[r²SCAN] CsNaNbF6 in P-31c: hole mass (in the ab plane) = 46 m_e
[r²SCAN] Sr4Au5Ge3 in Cm: bulk modulus = 44 GPa
[r²SCAN] RuPd3Al4 in P4/mmm, no. 123: nearest neighbours (Ru–Al) = 2.55 Å, nearest neighbours (Pd–Al) = 2.64 Å
[r2SCAN+rVV10] C11H14BCoF4 in Cc, no. 9: mean Bader charge (Co) = 0.80 e, mean Bader charge (B) = 2.52 e, mean Bader charge (C) = -0.12 e, mean Bader charge (H) = 0.10 e, mean Bader charge (F) = -0.87 e
[r2SCAN with spin–orbit coupling] Li3AuSe2 in Ibam: valence spin splitting = 0.00 meV, valence spin splitting coefficient α = 0.00 eV Å, conduction spin splitting = 0.00 meV, conduction spin splitting coefficient α = 0.00 eV Å
[r2SCAN+rVV10] Ba4ZrSe6 in R-3c, no. 167: mean Bader basin volume (Ba) = 28.0 Å³, mean Bader basin volume (Zr) = 13.5 Å³, mean Bader basin volume (Se) = 37.0 Å³
[r²SCAN] La2Ru3Al in P63/mmc, no. 194: interband ε2 (0.5 eV) = 82, interband ε2 (0.75 eV) = 61, interband ε2 (1 eV) = 55, interband ε2 (1.25 eV) = 47, interband ε2 (1.5 eV) = 34, interband ε2 (2 eV) = 27
[r²SCAN] Hf4NbIn3 in P4/mmm, no. 123: interband ε2 (3 eV) = 18, interband ε2 (5 eV) = 9.7